## calcium yttrium oxide (Ca2YO3) (space group P-3m1)
RPA@r2SCAN results
formation enthalpy: -3.11 eV atom⁻¹

## MnNiAl2 intermetallic (space group P4/mmm)
RPA@PBEsol results
remark: doubtful: it includes the strain energy of another functional's geometry
formation enthalpy: -0.42 eV atom⁻¹